We ran r²SCAN+rVV10 on monoclinic Cs$_3$In$_2$H$_4$ (space group C2/c, no. 15) and found that its shortest In–H bond length is 1.87 Å and its shortest Cs–H bond length is 2.88 Å. We ran r²SCAN on cubic ScHfRuIr (space group F$\bar{4}$3m, no. 216) and found that its shortest Hf–Ru bond length is 2.79 Å, its shortest Sc–Ir bond length is 2.79 Å and its shortest Sc–Ru bond length is 2.79 Å. When monoclinic La$_3$CuO$_6$ (space group P2/m, no. 10) is calculated with r²SCAN, the shortest Cu–O bond length is 1.85 Å and the shortest La–O bond length is 2.32 Å. When monoclinic Co$_2$Ni$_5$Pt$_2$ (space group C2/m, no. 12) is calculated with r²SCAN, the shortest Co–Ni bond length is 2.44 Å, the nearest-neighbour spacing d(Ni–Ni) is 2.48 Å and the shortest Ni–Pt bond length is 2.53 Å. When SrAu5Si2 (space group Immm) is calculated with r²SCAN, the shortest Au–Si bond length is 2.40 Å and the shortest Sr–Si bond length is 3.39 Å. We ran r²SCAN on HfZrAu6 (space group Pmm2) and found that its nearest-neighbour spacing d(Au–Au) is 2.85 Å, its shortest Hf–Au bond length is 2.88 Å and its shortest Zr–Au bond length is 2.88 Å. We ran r²SCAN+rVV10 on rhombohedral Cs$_3$NaU$_3$Se$_8$ (space group R$\bar{3}$m, no. 166) and found that its shortest U–Se bond length is 2.82 Å, its shortest Na–Se bond length is 3.02 Å and its shortest Cs–Se bond length is 3.56 Å. We ran r²SCAN on monoclinic La(SO$_4$)Br (space group C2/m, no. 12) and found that its shortest S–O bond length is 1.45 Å, its shortest La–O bond length is 2.46 Å and its shortest La–Br bond length is 2.96 Å. We ran r²SCAN on hexagonal ScMgIr (space group P$\bar{6}$2m, no. 189) and found that its shortest Mg–Ir bond length is 2.61 Å and its shortest Sc–Ir bond length is 2.85 Å. We ran r²SCAN on Ti3Ni20B6 (space group Fm-3m) and found that its shortest Ni–B bond length is 2.05 Å and its shortest Ti–Ni bond length is 2.40 Å. When orthorhombic Pt$_3$Zn$_2$Al (space group Cmmm, no. 65) is calculated with r²SCAN, the shortest Pt–Al bond length is 2.62 Å and the shortest Pt–Zn bond length is 2.63 Å. When monoclinic RhIr$_2$Cu (space group C2/m, no. 12) is calculated with r²SCAN, the shortest Ir–Cu bond length is 2.65 Å and the shortest Rh–Ir bond length is 2.66 Å. When trigonal BiAlTaO$_6$ (space group P312, no. 149) is calculated with r²SCAN, the shortest Al–O bond length is 1.91 Å, the shortest Ta–O bond length is 1.98 Å and the shortest Bi–O bond length is 2.27 Å. When SrIr2Zn (space group R-3m) is calculated with r²SCAN, the shortest Ir–Zn bond length is 2.55 Å and the shortest Sr–Ir bond length is 2.88 Å. We ran r²SCAN+U on MnPaTiO6 (space group C2/c) and found that its shortest Ti–O bond length is 1.86 Å, its shortest Mn–O bond length is 1.94 Å and its shortest Pa–O bond length is 2.13 Å. When tetragonal Y$_6$PdAl (space group I4/mmm, no. 139) is calculated with r²SCAN, the shortest Y–Al bond length is 3.09 Å, the shortest Y–Pd bond length is 3.09 Å and the nearest-neighbour spacing d(Y–Y) is 3.57 Å. When rhombohedral Hf$_2$GeSb (space group R3m, no. 160) is calculated with r²SCAN, the shortest Hf–Ge bond length is 2.66 Å and the shortest Hf–Sb bond length is 2.93 Å. We ran r²SCAN+rVV10 on trigonal SrCaAu$_2$Sb$_2$ (space group P$\bar{3}$m1, no. 164) and found that its shortest Au–Sb bond length is 2.70 Å, its shortest Ca–Au bond length is 3.29 Å and its shortest Sr–Sb bond length is 3.44 Å. When hexahydroborite (Ca[B(OH)$_4$]$_2$·2H$_2$O) is calculated with r²SCAN+rVV10, the shortest H–O bond length is 0.97 Å, the shortest B–O bond length is 1.46 Å and the shortest Ca–O bond length is 2.36 Å. When monoclinic Tl$_3$TmBi$_2$Se$_6$ (space group C2/m, no. 12) is calculated with r²SCAN+rVV10, the shortest Tm–Se bond length is 2.84 Å, the shortest Bi–Se bond length is 2.94 Å and the shortest Tl–Se bond length is 3.24 Å. When monoclinic NiMnTe$_4$ (space group P2/m, no. 10) is calculated with r²SCAN+rVV10, the shortest Ni–Te bond length is 2.58 Å and the shortest Mn–Te bond length is 2.70 Å. We ran r²SCAN on La3Ag2Ga (space group P4/mmm) and found that its shortest La–Ga bond length is 3.25 Å and its shortest La–Ag bond length is 3.29 Å. When monoclinic TbErI$_6$ (space group C2, no. 5) is calculated with r²SCAN+rVV10, the shortest Er–I bond length is 2.99 Å and the shortest Tb–I bond length is 3.03 Å. When monoclinic K$_2$Na$_3$AuO$_4$ (space group C2/m, no. 12) is calculated with r²SCAN, the shortest Au–O bond length is 2.04 Å, the shortest Na–O bond length is 2.29 Å and the shortest K–O bond length is 2.62 Å.